r²SCAN run on KLi2P in No. 59 finished: magnetization M = 0.0 μB/atom
r²SCAN run on calcium magnesium carbonate in No. 155 finished: magnetization M = 0.0 μB/atom
r²SCAN run on Pd2AuAl in No. 123 finished: enthalpy of formation = -0.6 eV/atom
HSE run on arsenic trioxide in No. 43 finished: theoretical smallest valence-to-conduction band separation at the same k-point = 4.68 eV [expt.: As2O3 (monoclinic, P21/c): band gap 4.0 eV]
GGA-PBE run on Ta3B7 in No. 175 finished: average volume per atom = 9 Å^3/atom
HSE run on W2MoTe6 in No. 189 finished: theoretical smallest valence-to-conduction band separation at the same k-point = 1.42 eV
DD-r2SCANH with spin-orbit coupling run on Ba3SeF4 in R-3m finished: DD-r2SCANH minimum direct gap minus fundamental gap = 0.03 eV
r²SCAN run on YGeSi in Cmcm finished: enthalpy of formation = -0.6 eV/atom
GGA-PBEsol run on Tl2Ag3InTe4 in No. 31 finished: enthalpy of formation = -0.2 eV/atom
rev-vdW-DF2 run on zirconium nitride chloride in No. 166 finished: energy of exfoliation = 14.1 meV/Å^2
r2SCAN+U run on NaAg2MoF6 in No. 225 (remark: the magnetic order is undecided) finished: magnetization M = 0.3 μB/atom
r²SCAN run on YTaN2 in No. 194 finished: average volume per atom = 12 Å^3/atom